Simulation summary

| formula | space group | functional | result |
|---|---|---|---|
| Mg5Pt6Sn | Cmmm | DFT (r2SCAN) | shortest Mg–Pt distance 2.73 Å; shortest Pt–Sn distance 2.78 Å |
| Ni3Zn5 | I4/mmm | DFT (r2SCAN) | shortest Ni–Zn distance 2.48 Å; nearest-neighbour Zn–Zn distance 2.62 Å |
| Na2H2P2O7·6H2O | C2/c | r2SCAN+rVV10 | shortest H–O distance 0.97 Å; shortest P–O distance 1.50 Å; shortest Na–O distance 2.31 Å |
| Na2LiGdBr6 | R3 | r2SCAN+rVV10 | shortest Li–Br distance 2.69 Å; shortest Gd–Br distance 2.80 Å; shortest Na–Br distance 2.87 Å |
| HgAsP | P1 | DFT (r2SCAN) | nearest-neighbour P–P distance 2.21 Å; shortest As–P distance 2.36 Å; shortest Hg–P distance 2.52 Å; nearest-neighbour Hg–Hg distance 2.95 Å |
| V2Cu3Sb4 | P63/mmc | DFT (r2SCAN) | shortest V–Sb distance 2.61 Å; nearest-neighbour Cu–Cu distance 2.65 Å; nearest-neighbour V–V distance 2.65 Å |
| HfNbIr6 | P4/mmm | DFT (r2SCAN) | nearest-neighbour Ir–Ir distance 2.72 Å; shortest Nb–Ir distance 2.75 Å; shortest Hf–Ir distance 2.77 Å |
| Ta2Nb6W | P-1 | DFT (r2SCAN) | nearest-neighbour Nb–Nb distance 2.79 Å; shortest Nb–W distance 2.79 Å; shortest Ta–Nb distance 2.84 Å |
| Ni5GaAl2 | Cmmm | DFT (r2SCAN) | shortest Ni–Ga distance 2.38 Å; shortest Ni–Al distance 2.44 Å; nearest-neighbour Ni–Ni distance 2.49 Å |
| NbPt7 | C2/m | DFT (r2SCAN) | shortest Nb–Pt distance 2.74 Å; nearest-neighbour Pt–Pt distance 2.75 Å |
| Tb2Ni2In | P4/mbm | DFT (r2SCAN) | nearest-neighbour Ni–Ni distance 2.46 Å; shortest Tb–Ni distance 2.81 Å; shortest Ni–In distance 2.95 Å |
| La4SnTeSe2 | Imma | r2SCAN+rVV10 | shortest La–Se distance 3.07 Å; shortest La–Sn distance 3.18 Å; shortest La–Te distance 3.23 Å |